DFT results

With r2SCAN + SOC, we obtain for ZrCo in Pnma, #62 a m_orb(Co) for M ∥ a of 0.036 Bohr magnetons, an orbital moment μL of Zr for spins parallel to the c axis of -0.008 Bohr magnetons and an orbital moment μL of Co for spins parallel to the c axis of 0.047 Bohr magnetons.

Calculations on MoFeB in Cmcm, #63 with r2SCAN + SOC yield an orbital moment μL of Fe for spins parallel to the c axis of 0.058 Bohr magnetons and a m_orb(Fe) for M ∥ a of 0.055 Bohr magnetons.

Calculations on Fe5Co6Al in Immm, #71 with r2SCAN + SOC yield an orbital moment μL of Al for spins parallel to the c axis of -0.002 Bohr magnetons and an Al orbital moment for magnetization along the b axis of -0.002 Bohr magnetons.

Calculations on CaTi2O4-type MgCr2O4 with r2SCAN + SOC yield a m_orb(Cr) for M ∥ [0.57 1 0] of -0.022 Bohr magnetons.

Calculations on Cr8Rh in I4/mmm with r2SCAN + SOC yield an orbital moment μL of Rh for spins parallel to the c axis of -0.011 Bohr magnetons.

Calculations on FeRh4Al5 in P4/mmm, #123 with r2SCAN + SOC yield an orbital moment μL of Fe for spins parallel to the c axis of 0.017 Bohr magnetons and a m_orb(Fe) for M ∥ a of 0.015 Bohr magnetons.

With r2SCAN + SOC, we obtain for Hf3MnRu2 in P4/mmm, #123 an orbital moment μL of Ru for spins parallel to the c axis of -0.003 Bohr magnetons and a m_orb(Mn) for M ∥ a of -0.013 Bohr magnetons.

With r2SCAN + SOC, we obtain for FePdAu in I4mm, #107 an orbital moment μL of Fe for spins parallel to the c axis of 0.054 Bohr magnetons, an orbital moment μL of Pd for spins parallel to the c axis of 0.029 Bohr magnetons, a μ_orb of Fe (spins ∥ [110]) of 0.030 Bohr magnetons and a μ_orb of Pd (spins ∥ [110]) of 0.029 Bohr magnetons.

Calculations on TaFe2Rh in P4/mmm with r2SCAN + SOC yield an orbital moment μL of Fe for spins parallel to the c axis of 0.065 Bohr magnetons and a m_orb(Rh) for M ∥ a of 0.015 Bohr magnetons.

Calculations on Fe6Pd5Au in Immm, #71 with r2SCAN + SOC yield a m_orb(Au) for M ∥ a of 0.052 Bohr magnetons.

Calculations on V2MnPd9 in P4/mmm, #123 with r2SCAN + SOC yield an orbital moment μL of V for spins parallel to the c axis of 0.002 Bohr magnetons, an orbital moment μL of Mn for spins parallel to the c axis of 0.014 Bohr magnetons, a m_orb(V) for M ∥ a of 0.009 Bohr magnetons and a m_orb(Mn) for M ∥ a of 0.013 Bohr magnetons.

Calculations on Ba2ZnRhO6 in Fm-3m, #225 with r2SCAN + SOC yield an orbital moment μL of Rh for spins parallel to the c axis of 0.013 Bohr magnetons and a m_orb(Rh) for M ∥ a of 0.014 Bohr magnetons.

Calculations on RhPt2Au in R-3m, #166 with r2SCAN + SOC yield an orbital moment μL of Rh for spins parallel to the c axis of 0.091 Bohr magnetons, an orbital moment μL of Pt for spins parallel to the c axis of 0.076 Bohr magnetons, a m_orb(Rh) for M ∥ a of 0.030 Bohr magnetons, a m_orb(Pt) for M ∥ a of 0.100 Bohr magnetons and a m_orb(Au) for M ∥ a of 0.001 Bohr magnetons.

Calculations on AcFePoO6 in P-31c, #163 with r2SCAN + SOC yield a m_orb(Fe) for M ∥ [0.20 0 1] of 0.013 Bohr magnetons and a m_orb(Fe) for M ∥ [1 0 −0.05] of 0.013 Bohr magnetons.

Calculations on Sc4Co2NiGa in R-3m, #166 with r2SCAN + SOC yield an orbital moment μL of Ga for spins parallel to the c axis of -0.002 Bohr magnetons and a m_orb(Ga) for M ∥ a of -0.001 Bohr magnetons.

Calculations on FePd2Pt8 in C2/m with r2SCAN + SOC yield a m_orb(Fe) for M ∥ [0.16 0 1] of 0.072 Bohr magnetons and a μ_orb of Fe (spins ∥ [4 0 −1]) of 0.068 Bohr magnetons.

Calculations on YMgCo2Ni2 in Imm2 with r2SCAN + SOC yield a m_orb(Y) for M ∥ a of -0.013 Bohr magnetons, an Y orbital moment for magnetization along the b axis of -0.005 Bohr magnetons, a Co orbital moment for magnetization along the b axis of 0.072 Bohr magnetons and a Ni orbital moment for magnetization along the b axis of 0.033 Bohr magnetons.

Calculations on Cr4ZnGaC2 in P-6m2, #187 with r2SCAN + SOC yield an orbital moment μL of Ga for spins parallel to the c axis of -0.002 Bohr magnetons and a m_orb(Ga) for M ∥ a of 0.000 Bohr magnetons.

Calculations on KGdTe4 in P4/nbm with r2SCAN + SOC yield a μ_orb of Te (spins ∥ [110]) of 0.001 Bohr magnetons and a μ_orb of Te (spins ∥ [1 −1 0]) of 0.004 Bohr magnetons.

With r2SCAN + SOC, we obtain for Li3Mn2ZrSe6 in C2/m, #12 a m_orb(Mn) for M ∥ [0.76 0 1] of 0.020 Bohr magnetons, a m_orb(Zr) for M ∥ [0.76 0 1] of 0.003 Bohr magnetons, a m_orb(Mn) for M ∥ [1 0 −0.54] of 0.018 Bohr magnetons and a m_orb(Zr) for M ∥ [1 0 −0.54] of -0.001 Bohr magnetons.

With r2SCAN + SOC, we obtain for Cs2MgMnCl6 in Fm-3m an orbital moment μL of Mn for spins parallel to the c axis of 0.005 Bohr magnetons and a m_orb(Mn) for M ∥ a of 0.005 Bohr magnetons.

With r2SCAN + SOC, we obtain for Ca2MnPt3 in R-3m, #166 an orbital moment μL of Ca for spins parallel to the c axis of -0.001 Bohr magnetons, an orbital moment μL of Mn for spins parallel to the c axis of 0.022 Bohr magnetons and a m_orb(Ca) for M ∥ a of -0.003 Bohr magnetons.

Calculations on FeCo4 in C2/m, #12 with r2SCAN + SOC yield a m_orb(Fe) for M ∥ [−0.08 0 1] of 0.051 Bohr magnetons and a m_orb(Fe) for M ∥ [0.43 0 1] of 0.050 Bohr magnetons.

Calculations on MnCrO3 in P-1, #2 with r2SCAN + SOC yield a m_orb(Mn) for M ∥ [0.37 0.48 1] of -0.002 Bohr magnetons and a m_orb(Cr) for M ∥ [0.37 0.48 1] of -0.023 Bohr magnetons.

Calculations on Ti6FeZn in I4/mmm, #139 with r2SCAN + SOC yield an orbital moment μL of Fe for spins parallel to the c axis of 0.031 Bohr magnetons and a m_orb(Fe) for M ∥ a of 0.028 Bohr magnetons.

Calculations on VNi4Ir in C2/m, #12 with r2SCAN + SOC yield a m_orb(V) for M ∥ [1 0 −0.06] of -0.003 Bohr magnetons, a m_orb(Ir) for M ∥ [1 0 −0.06] of 0.016 Bohr magnetons and an Ir orbital moment for magnetization along the b axis of 0.041 Bohr magnetons.

Calculations on VRuAs in Pnma with r2SCAN + SOC yield a m_orb(V) for M ∥ a of -0.001 Bohr magnetons, a m_orb(Ru) for M ∥ a of 0.007 Bohr magnetons, an orbital moment μL of V for spins parallel to the c axis of -0.005 Bohr magnetons and an orbital moment μL of Ru for spins parallel to the c axis of 0.010 Bohr magnetons.

Calculations on Fe2Ni2Pd3 in C2/m, #12 with r2SCAN + SOC yield a Fe orbital moment for magnetization along the b axis of 0.061 Bohr magnetons, a m_orb(Fe) for M ∥ [−0.93 0 1] of 0.061 Bohr magnetons and a m_orb(Ni) for M ∥ [−0.93 0 1] of 0.061 Bohr magnetons.

With r2SCAN + SOC, we obtain for WCrNiIr in Pmmm a m_orb(Ir) for M ∥ a of 0.001 Bohr magnetons.

Calculations on VCr2Ni9 in P4/mmm, #123 with r2SCAN + SOC yield an orbital moment μL of V for spins parallel to the c axis of -0.010 Bohr magnetons, an orbital moment μL of Cr for spins parallel to the c axis of 0.007 Bohr magnetons and a m_orb(Cr) for M ∥ a of 0.006 Bohr magnetons.

Calculations on MnRuPdAl in F-43m, #216 with r2SCAN + SOC yield a μ_orb of Mn (spins ∥ [1 −1 1]) of 0.019 Bohr magnetons, a μ_orb of Al (spins ∥ [1 −1 1]) of -0.003 Bohr magnetons and a μ_orb of Mn (spins ∥ [110]) of 0.019 Bohr magnetons.

With r2SCAN + SOC, we obtain for W2Cr3Mn in R-3m, #166 a m_orb(Cr) for M ∥ a of -0.006 Bohr magnetons.